LC-ωPBE-D3(BJ)/SMD//B3LYP-D4 run on aqueous cleavage of the Al-N bond of [Al(OH)3-NH2]⁻ (a cluster model of AlN in an alkali) by acid hydrolysis with H3O⁺, 3 further explicit waters, etchant at 1 mol/L, hydrolysis (remark: this method missed its lab check; the metal has fewer neighbors than in many solids, so may react far more easily than its film; the metal may hold too few waters; ωB97M-V's barriers on metals are below measured ones) finished: Gibbs energy barrier at 25 °C (largest rise from the reactants or any minimum reached first) = 31.1 kJ/mol, log10 of the Eyring rate per bond in s⁻¹ (25 °C, 1 mol/L of etchant) = 7.3
PBE0-D3(BJ)/SMD//B3LYP-D4 run on aqueous cleavage of the In-O bond of In(OH)2(H2O)-OGa(OH)2(H2O) (a cluster model of an oxide of In, Ga, Zn or Sn, such as IGZO or ITO) by H2O2 (keeping its O-O bond), 3 further explicit waters, etchant at 1 mol/L, a path on which the metal first binds the new group (remark: this method missed its lab check; the metal has fewer neighbors than in many solids, so may react far more easily than its film; the metal may hold too few waters; ωB97M-V's barriers on metals are below measured ones; forms with a further bridge, which can be much lower, were left out) finished: Gibbs energy barrier at 25 °C (largest rise from the reactants or any minimum reached first) = 40.7 kJ/mol, log10 of the Eyring rate per bond in s⁻¹ (25 °C, 1 mol/L of etchant) = 5.7
ωB97M-V/SMD//B3LYP-D4 run on aqueous AlF2(H2O)3-F + HF reaction (Al-F cleavage), 3 further explicit waters, etchant at 1 mol/L, a path on which the metal first binds the new group (remark: this method missed its lab check; ωB97M-V's barriers on metals are below measured ones) finished: Gibbs energy barrier at 25 °C (largest rise from the reactants or any minimum reached first) = 28.6 kJ/mol, log10 of the Eyring rate per bond in s⁻¹ (25 °C, 1 mol/L of etchant) = 7.8
PBE0-D3(BJ)/SMD//B3LYP-D4 run on the aqueous cleavage of the Hf-N bond of Hf(OH)3-NHHf(OH)3 (a cluster model of the oxidised surface of a nitride of Hf) by H2O2 (keeping its O-O bond), 3 further explicit waters, etchant at 1 mol/L, a path on which the metal first binds the new group (remark: this method missed its lab check; the metal has fewer neighbors than in many solids, so may react far more easily than its film; the metal may hold too few waters; ωB97M-V's barriers on metals are below measured ones; forms with a further bridge, which can be much lower, were left out) finished: Gibbs energy barrier at 25 °C (largest rise from the reactants or any minimum reached first) = 57.9 kJ/mol, log10 of the Eyring rate per bond in s⁻¹ (25 °C, 1 mol/L of etchant) = 2.6
PBE0-D3(BJ)/SMD//B3LYP-D4 run on acid hydrolysis of the Si-N bond in the silicon oxynitride cluster model Si(NHSiH3)(OSiH3)(OH)-NHSiH3 by aqueous H3O⁺, 3 further explicit waters, etchant at 1 mol/L, an alternative to the lowest path found, associative path (remark: this method missed its lab check; ωB97M-V's Si-N barriers are far below those from measured etch rates) finished: Gibbs energy barrier at 25 °C (largest rise from the reactants or any minimum reached first) = 53.4 kJ/mol
r2SCAN-D4/SMD//B3LYP-D4 run on aqueous cleavage of the Si-F bond of Si(OSiH3)3-F (a cluster model of fluorinated SiO2) by H3PO4, 3 further explicit waters, etchant at 1 mol/L, associative path (remark: this method missed its lab check) finished: Gibbs energy barrier at 25 °C (largest rise from the reactants or any minimum reached first) = 63.3 kJ/mol, log10 of the Eyring rate per bond in s⁻¹ (25 °C, 1 mol/L of etchant) = 1.7
PBE0-D3(BJ)/SMD//B3LYP-D4 run on aqueous cleavage of the Si-N bond of Si(NH2)-NH at a corner of the cage Si4(NH)6, whose other corners bear H (a cluster model of silicon nitride) by acid hydrolysis with H3O⁺, 3 further explicit waters, etchant at 1 mol/L, associative path (remark: this method missed its lab check; ωB97M-V's Si-N barriers are far below those from measured etch rates) finished: Gibbs energy barrier at 25 °C (largest rise from the reactants or any minimum reached first) = 23.8 kJ/mol, log10 of the Eyring rate per bond in s⁻¹ (25 °C, 1 mol/L of etchant) = 8.6
ωB97M-V/C-PCM//B3LYP-D4 run on the aqueous oxidation of the Si-H bond of SiH(SiH3)2-H (a cluster model of silicon) by HOCl, 3 further explicit waters, etchant at 1 mol/L, one-step oxidation (remark: this method missed its lab check; B3LYP-D4 and ωB97M-V disagree, so the saddle may be misplaced) finished: Gibbs energy barrier at 25 °C (largest rise from the reactants or any minimum reached first) = 152.6 kJ/mol, log10 of the Eyring rate per bond in s⁻¹ (25 °C, 1 mol/L of etchant) = -13.9
ωB97M-V/SMD//B3LYP-D4 run on aqueous cleavage of the Si-N bond of SiH2(NH2)-NHSiH3 (a cluster model of hydrogen-rich nitride or polysilazane) by F⁻, 3 further explicit waters, etchant at 1 mol/L, an alternative to the lowest path found, associative path (remark: this method missed its lab check; rough, as a constrained structure stands in for a saddle; ωB97M-V's Si-N barriers are far below those from measured etch rates) finished: Gibbs energy barrier at 25 °C (largest rise from the reactants or any minimum reached first) = 69.5 kJ/mol
r2SCAN-D4/SMD//B3LYP-D4 run on wet-chemical scission of the organosilicate low-k model compound Si(OH)3–CH3 at its Si–C bond by two molecules of HF in aqueous medium, 3 further explicit waters, etchant at 1 mol/L, its parts already together, associative path (remark: this method missed its lab check) finished: Gibbs energy barrier at 25 °C (largest rise from the reactants or any minimum reached first) = 146.9 kJ/mol, log10 of the Eyring rate per bond in s⁻¹ (25 °C, 1 mol/L of preassociated etchant) = -12.9
PBE0-D3(BJ)/SMD//B3LYP-D4 run on reaction of the SiGe oxide model cluster Ge(OH)2F-OSiH3 with HF and H3O⁺ in water that breaks the Ge–O bond, 3 further explicit waters, etchant at 1 mol/L, its parts already together, an alternative to the lowest path found, associative path (remark: this method missed its lab check) finished: Gibbs energy barrier at 25 °C (largest rise from the reactants or any minimum reached first) = 40.1 kJ/mol
ωB97M-V/SMD//B3LYP-D4 run on the aqueous oxidation of the Ge-H bond of Ge(SiH3)(OH)2-H (a cluster model of SiGe) by H2O2, 3 further explicit waters, etchant at 1 mol/L, one-step oxidation (remark: this method missed its lab check; B3LYP-D4 and ωB97M-V disagree, so the saddle may be misplaced; probably too high, as this functional overestimates saddles with a long O-O bond; ωB97M-V's barriers for Ge and SiGe are far above those from measured etch rates) finished: Gibbs energy barrier at 25 °C (largest rise from the reactants or any minimum reached first) = 162.2 kJ/mol, log10 of the Eyring rate per bond in s⁻¹ (25 °C, 1 mol/L of etchant) = -15.6, log10 of the second-order Eyring rate constant per bond in L mol⁻¹ s⁻¹ (25 °C, dilute limit) = -15.6